Computed values

Task: estimate the PBEsol+DMFT at 600 K with a fixed double counting, paramagnetic result for LaMnGa3 (space group I-4m2) (double counting: fixed, kelvin: 600).
Answer: DMFT-calculated electronic gap of the paramagnet 0.0 eV, DMFT long-time local moment along one axis in the paramagnetic state, maximum over sites 3.5 μB and largest instantaneous local magnetic moment along one axis from DMFT 3.68 μB

Q: What does r²SCAN give for LiMn2P2 (space group P-4m2)?
A: The maximum magnetic moment on an individual atom is 3.92 μB, the saturation magnetic polarisation J_s is 0.00 T, the absolute DOS spin polarization at E_F is 0.0 % and the energy advantage of parallel spin alignment over the best alternative arrangement is -30 meV per magnetic atom.

Q: What does PBE give for RuIr2Zn (space group Cmcm)?
A: The rigidity modulus is 64 GPa and the E is 177 GPa.

Task: estimate the r²SCAN result for Lu2IrGe2 (space group C2/m).
Answer: ΔE_f -0.97 eV/atom

Task: estimate the r²SCAN result for MgIr5Al2B2 (space group Cmmm).
Answer: mean atomic volume 13.1 Å³ per atom

Task: estimate the PBE result for TlGaF4 (space group I4/mcm).
Answer: net magnetic moment μ 0.00 μ_B/atom

Q: What does r²SCAN+rVV10 give for NaBeF3 (space group P212121)?
A: The calculated energy band gap is 8.13 eV.

Task: estimate the r²SCAN+rVV10 result for Nb2V2O7F5 (space group P1).
Answer: ΔE_f -2.92 eV/atom

Q: What does TASK give for AgBe2AlO4 (space group P-3m1)?
A: The calculated TASK lowest direct band gap minus fundamental band gap is 1.09 eV.

Q: What does HSE06 give for Cs2ThO3 (space group C2/m)?
A: The calculated energy band gap is 4.38 eV.

Q: What does r²SCAN give for Ba2GdPaO6 (space group Fm-3m)?
A: The calculated smallest valence-to-conduction band separation at the same k-point is 3.59 eV.

Task: estimate the HSEsol result for CsHgAs (space group P63/mmc).
Answer: net magnetic moment μ 0.00 μ_B/atom